Calculated properties

UNi₂P₂ (space group I4/mmm, #139), neutral v_Ni center, 25-atom cell by DFT-PBEsol → average nearest-neighbor outward relaxation at the defect site -0.107 Å, maximum change in position of a host atom 0.107 Å
avogadrite (potassium borofluoride) (space group Pnma, #62), (001) surface plane, 10.5 Å film by DFT (LDA) → electron affinity 1.68 eV
Sc₂Mn₂CSi₂ (space group I4/mmm, #139), (100) surface plane, 5.7 Å film by DFT-r2SCAN → average nearest-neighbor distance 2.199 Å, shortest interatomic contact 1.898 Å
MgCdSn2O6 (space group R3) by DFT-r2SCAN → conduction-band effective mass 0.26 m₀
TaWMoSe₆ (space group Cm, #8) by r²SCAN+rVV10 → density of states N(E) averaged over approximately E_F ± 0.4 eV 0.339 states/eV per atom
ordered AlAs₀.₇₅Sb₀.₂₅ (space group Pm, #6) by DFT-HSE06 → length of lattice vector a 6.728 Å, cell parameter along the b axis 4.089 Å, c-axis length 7.090 Å, mass per unit volume 3.869 g/cc, average nearest-neighbor distance 2.482 Å, mean Al–neighbor distance (4 nearest neighbors) 2.513 Å
LaIrO₄ (space group P2₁/c, #14), (001) surface plane, 11.1 Å film by r²SCAN+rVV10 → calculated band gap 0.00 eV
M-fergusonite lutetium orthoniobate, As_O center (4-fold site), 1 in 16 by r²SCAN+D3(BJ)-ATM → total spin magnetic moment of the cell 1 Bohr magnetons, maximum site-projected spin moment 0.415 Bohr magnetons
CuInS2 (space group R3m), (11-20) surface, 7.8 Å film by DFT-r2SCAN → average nearest-neighbor distance 2.309 Å, z_max − z_min of the slab's atomic positions 6.329 Å, shortest interatomic contact 2.205 Å
orthorhombic ruthenium diboride by DFT-PBEsol → density of states N(E) averaged over approximately E_F ± 0.4 eV 0.256 states/eV per atom
LuVO4 (space group C2/c), Ir substituting for V, 1 in 4 by DFT-r2SCAN → total spin magnetic moment of the cell 1.999 Bohr magnetons, maximum site-projected spin moment 1.104 Bohr magnetons
MgZr₃C₂ (space group P6₃/mmc, #194), neutral Cᵢ center, 36-atom cell, from the pure elements by DFT-HSE06 (remark: doubtful: it includes the strain energy of another functional's geometry) → formation energy 0.37 eV
Pb3Mn3P2TeO14 (space group P321), neutral Pb vacancy, 46-atom cell by PBEsol+DMFT (remark: not the ground state) → maximum PM-phase persistent d-shell moment 4.857 Bohr magnetons, largest equal-time local magnetic moment of any d shell 4.872 Bohr magnetons
Nb₂Cr (space group I4/mmm, #139) by DFT (LDA) → density of states N(E) averaged over approximately E_F ± 0.4 eV 1.100 states/eV per atom
Ge₃Si₂C (space group I-4m2, #119), (100) surface plane, 3.7 Å film, hydrogen-capped by DFT-r2SCAN → E_vac − E_VBM 4.56 eV
Mo₅Ag (space group P2/m, #10), (100) surface plane, 8.0 Å film by DFT-PBEsol → vacuum work function 4.06 eV
rutile GeO2 (space group P42/mnm), Pt substituting for Ge, 1 in 8 by DFT-PBEsol → substitution energy E_sub 3.64 eV
CsCNSe (space group Pnma), (100) surface, 12.1 Å film by SCAN+rVV10 → E_vac − E_VBM 5.56 eV
NbRhAs (space group Pnma) by optB86b-vdW (remark: doubtful: it includes the strain energy of another functional's geometry) → E_form -0.58 eV/atom
SrNiAl₂ (space group R-3m, #166) by OFR2 → density of states N(E) averaged over approximately E_F ± 0.2 eV 0.754 states/eV per atom, mean Fermi speed 3.889 10⁵ m/s
NbCo3Al2 (space group P4/mmm), Cd substituting for Al, 1 in 8 by DFT-PBEsol → density of states N(E) averaged over approximately E_F ± 0.4 eV 0.715 states/eV per atom
Ta₆Nb₂CN₃ (space group P2/m, #10), Mo_Nb center, 1 in 4 by rev-vdW-DF2 (remark: doubtful: it includes the strain energy of another functional's geometry) → substitution energy E_sub 0.85 eV
Cd₆SSe₃Te₂ (space group Cm, #8), neutral Fᵢ center, 24-atom cell, from the pure elements by DFT-r2SCAN → formation energy -1.91 eV
Ba₃Zn₄Ga₂ (space group C2/m, #12), Cd_Zn center (next to 2 Ga and 1 Zn), 1 in 12 by HSE03 → density of states N(E) averaged over approximately E_F ± 0.4 eV 0.664 states/eV per atom